| compound | symmetry | system | theory | work function [eV] |
|---|---|---|---|---|
| CrN2 | No. 194 | (10-12) surface plane, no spin | r2SCAN | 4.36 |